First-principles data

- Hf2IrB2 (P4/mbm): r2SCAN Hf 5d PDOS per atom integrated over occupied states 3.0, mean energy of the filled hafnium 5d states measured from the Fermi level -3.53 eV, Ir 5d PDOS per atom integrated over occupied states 7.7, mean energy of the filled iridium 5d states measured from the Fermi level -3.87 eV, B 2p PDOS per atom integrated over occupied states 2.6, mean energy of the filled boron 2p states measured from the Fermi level -3.85 eV
- rhombohedral cesium metaborate (R-3c): r2SCAN B/G 3.29, v$_l$ 3.13 km s⁻¹, speed of sound (transverse waves) 1.46 km s⁻¹, average sound velocity 1.64 km s⁻¹, Debye temperature (Θ$_D$) 184 K, glass limit of κ$_{lat}$ 0.47 W/m-K
- orthorhombic yttrium oxycarbonate (Cmcm): r²SCAN+SOC SOC-induced valence-band spin splitting 0.00 meV, valence-band spin-splitting strength α$_v$ 0.00 eV Å, magnitude of the conduction-band spin splitting 0.00 meV, CB spin-splitting coefficient α 0.00 eV Å
- tetragonal TiNi$_5$Si (titanium nickel silicide) (P4/mmm): r2SCAN Ti 3d PDOS per atom integrated over occupied states 2.9, mean energy of the filled titanium 3d states measured from the Fermi level -3.10 eV, Ni 3d PDOS per atom integrated over occupied states 8.9, mean energy of the filled nickel 3d states measured from the Fermi level -2.62 eV, Si 3p PDOS per atom integrated over occupied states 3.2, mean energy of the filled silicon 3p states measured from the Fermi level -4.78 eV